(010) PtGeTe surface [Pca2₁], 12.6 Å thick layer by HSE03 (remark: doubtful: it includes the strain energy of another functional's geometry) → surface energy 0.57 J/m²
(112̄0) PtPd surface [P6̄m2], 6.8 Å thick layer by EAM (force field) → surface energy 2.20 J/m²
(110) Au₅AgZn₄ surface [P4/mmm], 6.4 Å thick layer by DFT (r2SCAN) → surface energy 0.92 J/m²
(001) PtPd₃Ag₂ surface [P2₁/m], 8.4 Å thick layer by PET-OMat-S (machine-learned potential) → surface energy 1.23 J/m²
CaY2Se4 [Imma], (110) surface, 8.7 Å film by MS1 (remark: doubtful: it includes the strain energy of another functional's geometry) → surface energy 0.38 J/m²
(001) χ-Fe₅C₂ surface, 7.3 Å thick layer by hybrid DFT (HSE06) (remark: doubtful: it includes the strain energy of another functional's geometry) → surface energy 1.82 J/m²
(001) Y₂CoAl₄Ge₂ surface [I4/mmm], 9.7 Å thick layer by SevenNet-0 (machine-learned potential) → surface energy 0.74 J/m²
(100) K₅H₃F₂ surface [C2/m], 11.1 Å thick layer by SevenNet-0+D3(BJ) (machine-learned potential) → surface energy 0.50 J/m²
(112̄0) Co₂AuCuSn₄ surface [P3̄m1], 10.1 Å thick layer by DFT (PBEsol) → surface energy 1.26 J/m²
(112̄0) WN₂ surface [P6₄22], 9.7 Å thick layer by hybrid DFT (HSE06) (remark: doubtful: it includes the strain energy of another functional's geometry) → surface energy 2.74 J/m²
(001) Ba₃CaMg surface [Cmcm], 9.3 Å thick layer by MACE-MPA-0 (machine-learned potential) → surface energy 0.27 J/m²
(010) InGa₄PAs₄ surface [Imm2], 4.0 Å thick layer by DFT (r2SCAN) → surface energy 0.56 J/m²
BaCu2Si [P63/mmc], (10-10) surface, 7.2 Å film by MACE-MPA-0 (machine-learned potential) → surface energy 0.90 J/m²
(112̄0) In₂Al₂N₃P surface [P3m1], 6.8 Å thick layer by SevenNet-l3i5 (machine-learned potential) → surface energy 0.53 J/m²
(001) ordered Zr₀.₄Ti₀.₆C surface [Immm], 7.9 Å thick layer by PET-OMAD-S (machine-learned potential) → surface energy 3.41 J/m²
Pt2Te [P63/mmc], (0001) surface, 13.0 Å film by HISS (remark: doubtful: it includes the strain energy of another functional's geometry) → surface energy 1.90 J/m²
lapieite (CuNiSbS₃), (010) face, 3.7 Å thick layer by vdW-DF2 (remark: doubtful: it includes the strain energy of another functional's geometry) → surface energy 0.41 J/m²
(100) ZrTi₂In₅ surface [I4/mmm], 10.6 Å thick layer by hybrid DFT (HSE06) (remark: doubtful: it includes the strain energy of another functional's geometry) → surface energy 1.32 J/m²
(100) MgHf₂In₃ surface [Cmmm], 4.2 Å thick layer by DFT (PBEsol) → surface energy 1.52 J/m²
(112̄0) Mo₂AlC surface [R3m], 7.5 Å thick layer by r2SCAN+SOC → surface energy 2.52 J/m²
(110) Ca₄Mg surface [I4/m], 13.6 Å thick layer by rev-vdW-DF2 (remark: doubtful: it includes the strain energy of another functional's geometry) → surface energy 0.57 J/m²
SrTeO4 [P2/c], (010) surface, 18.1 Å film by PBEsol+D3 (remark: doubtful: it includes the strain energy of another functional's geometry) → surface energy 0.69 J/m²
(100) BaTiO₃ surface [C2/m], 12.9 Å thick layer by r2SCAN+D3(BJ)-ATM → surface energy 0.46 J/m²
Mg3RhCu2In3 [P-62m], (10-10) surface, 19.7 Å film by DFT (r2SCAN) → surface energy 0.87 J/m²